Calculations on a vertical PtS2/WTe2 heterostructure of monolayers with r2SCAN+rVV10 with HSE06 band edges yield a conduction band offset E_c(PtS2) − E_c(WTe2) of -0.536 eV.
Calculations on ZnGa2GeP4 (#121) with r2SCAN yield a crystal density of 4.15 g/cm3, a formation energy with respect to competing phases of 1 meV/atom and a crystal binding energy relative to isolated atoms of 3.48 eV per atom.
With r2SCAN+rVV10 with HSE06 band edges, we obtain for a Xe (110) (Fm-3m)/Lu2SiO5 (10-1) (C2/c) heterostructure a valence band offset E_v(Xe) − E_v(Lu2SiO5) of 0.0729 eV and a conduction band offset E_c(Xe) − E_c(Lu2SiO5) of 0.526 eV.
Calculations on Fe (100) (Im-3m)/B6P (10-11) (R-3m) with r2SCAN+rVV10 with HSE06 band edges (remark: this method failed a lab check: a barrier's change between two metals on one substrate) yield a Φ_Bn of 0.902 eV and a Φ_Bp of 2.30 eV.
Calculations on Ti4Al2O (P-3m1) with r2SCAN (remark: the crystal is unstable) yield an energy released on reaction with solid magnesium of 2.03 eV per Mg atom.
Calculations on a Ru (10-10) (P63/mmc)/SrBi2Ta2O9 (110) (Cmc21) junction with r2SCAN+rVV10 (remark: this method failed a lab check: work of separation) yield a work of separation of 1.60 J m⁻².
With r2SCAN+rVV10 with HSE06 band edges, we obtain for Th (110) (Fm-3m)/MgSiN2 (010) (Pna21) (remark: this method failed a lab check: a barrier's change between two metals on one substrate) a Φ_Bn of 2.49 eV and a Φ_Bp of 3.10 eV.
With r2SCAN, we obtain for Cd2In3Sn3O12 (#24) a shear modulus of 59 GPa and an elastic modulus of 158 GPa.
Calculations on a CaS (100) (Fm-3m)/Si3Ge (112) (P-4m2) [diamond structure (110)] junction, lattice match 3 with r2SCAN+rVV10 yield a work of separation of 0.566 J m⁻², a shortest film–substrate distance of 2.33 Å and an interface dipole of -1.90 eV.
Calculations on a MnIr (112) (P4/mmm)/YAlO3 (001) (Pnma) junction with r2SCAN+rVV10 yield a shortest film–substrate distance of 1.86 Å and an interface dipole of -0.0536 eV.
Calculations on P42/mnm SnO2(100) on C2/c Nb2O5(001), fit 2 with r2SCAN+rVV10 yield a work of separation of 1.00 J m⁻², a shortest film–substrate distance of 1.99 Å and an interface dipole of -0.147 eV.
With r2SCAN+rVV10, we obtain for a SnO2 (110) (P42/mnm)/ScAlN2 (110) (Pmc21) [wurtzite (10-10)] junction, lattice match 2 a work of separation of 1.82 J m⁻², a shortest film–substrate distance of 1.99 Å and an interface dipole of 1.56 eV.
With r2SCAN, we obtain for the (0 1 0) facet of Lu2Zr4Ga3N3 (#63) an E_surf of 1.53 J m⁻².
Calculations on a CoAl2O4 (110) (Fd-3m)/AlP (110) (F-43m) heterostructure with r2SCAN+rVV10 with HSE06 band edges yield a valence band offset E_v(CoAl2O4) − E_v(AlP) of -1.41 eV and a conduction band offset E_c(CoAl2O4) − E_c(AlP) of 1.41 eV.
With r2SCAN+rVV10 with HSE06 band edges, we obtain for an In2O3 (110) (Ia-3)/HfO2 (100) (P42/nmc) heterostructure a valence band offset E_v(In2O3) − E_v(HfO2) of -0.0145 eV and a conduction band offset E_c(In2O3) − E_c(HfO2) of -3.72 eV.
Calculations on Zr3NbO (#221) with r2SCAN (remark: the crystal is unstable) yield an energy released on reaction with solid magnesium of 0.12 eV per Mg atom.
With r2SCAN+rVV10, we obtain for Ni(001) on ZnWO4(010) (wolframite structure) (remark: this method failed a lab check: a work of adhesion's change between two substrates) a work of separation of 1.33 J m⁻², a min(W_sep, 2γ_metal) of 1.33 J m⁻² and a Young's contact angle of 123 degrees.
With r2SCAN, we obtain for Cr on a BeTe (110) substrate an interfacial energy σ of 1.89 J m⁻².
With r2SCAN+rVV10 with HSE06 band edges, we obtain for C2/m CuAl(001) on F-43m CuI(110) (remark: this method failed a lab check: a barrier's change between two metals on one substrate) a Φ_Bn of 1.97 eV and a Φ_Bp of 0.588 eV.
With r2SCAN, we obtain for Hf2TaN (R-3m) a bulk modulus of 193 GPa.
With r2SCAN+rVV10, we obtain for ZrO2 (210) (polar orthorhombic hafnia structure) with a Cr (110) overlayer (remark: this method failed a lab check: a work of adhesion's change between two substrates) a work of separation of 1.58 J m⁻², a min(W_sep, 2γ_metal) of 1.58 J m⁻² and a Young's contact angle of 120 degrees.
With r2SCAN+rVV10 with HSE06 band edges, we obtain for Pm-3m RuAl(110) on F-43m BN(110) (remark: this method failed a lab check: a barrier's change between two metals on one substrate) a Φ_Bn of 3.32 eV and a Φ_Bp of 2.48 eV.
Calculations on a CaO (100) (Fm-3m)/PbTe (100) (Fm-3m) junction with r2SCAN+rVV10 yield a work of separation of 0.516 J m⁻², a shortest film–substrate distance of 2.89 Å and an interface dipole of -1.54 eV.
With r2SCAN+rVV10, we obtain for a PbSe (110) (Fm-3m)/ScVO4 (100) (I41/amd) junction a work of separation of 0.653 J m⁻², a shortest film–substrate distance of 2.40 Å and an interface dipole of -0.503 eV.
With r2SCAN+rVV10, we obtain for monolayer WSi2N4 in contact with Mo (110) a rigid work of separation of 0.850 J m⁻², an equilibrium interlayer distance d_eq of 2.40 Å, a contact work function of 4.85 eV and a vacuum-level shift ΔE_vac upon sheet adsorption of -1.69 eV.
Calculations on a PtSn (10-10) (P63/mmc)/MgO (100) (Fm-3m) junction with r2SCAN+rVV10 (remark: this method failed a lab check: work of separation) yield a work of separation of 0.496 J m⁻².
With r2SCAN+rVV10, we obtain for a BaSnO3 (100) (Pm-3m)/ZnTe (110) (F-43m) junction a work of separation of 0.786 J m⁻², a shortest film–substrate distance of 2.00 Å and an interface dipole of -0.843 eV.
Calculations on a LiF (100) (Fm-3m)/BaSrTi2O6 (110) (I4mm) [perovskite (100)] junction with r2SCAN+rVV10 yield a work of separation of 1.34 J m⁻², a shortest film–substrate distance of 2.10 Å and an interface dipole of -0.650 eV.
With r2SCAN+rVV10, we obtain for Fm-3m Au(110) on P42/mnm SnO2(100), fit 2 a shortest film–substrate distance of 2.21 Å and an interface dipole of -1.11 eV.
With r2SCAN+rVV10 with HSE06 band edges, we obtain for Pmc21 InGaN2(010) [wurtzite (10-10)] on P63mc ZnO(10-10) a valence band offset E_v(InGaN2) − E_v(ZnO) of 1.02 eV and a conduction band offset E_c(InGaN2) − E_c(ZnO) of 0.0939 eV.
With r2SCAN+rVV10, we obtain for a Sb (0001) (R-3m)/Cu (111) (Fm-3m) junction a work of separation of 1.43 J m⁻², a shortest film–substrate distance of 2.66 Å and a ΔΦ (Sb relative to Cu) of -0.572 eV.
Calculations on Fm-3m BaF2(110) on R-3c LaAlO3(11-20) with r2SCAN+rVV10 with HSE06 band edges yield a valence band offset E_v(BaF2) − E_v(LaAlO3) of -3.29 eV and a conduction band offset E_c(BaF2) − E_c(LaAlO3) of 0.306 eV.